ScAl2Ge [I4/mmm, tetragonal] was studied in r2SCAN, at 300 K with vibrations, where its volume at 300 K with vibrations by r2SCAN equals 17.59 Å³ per atom.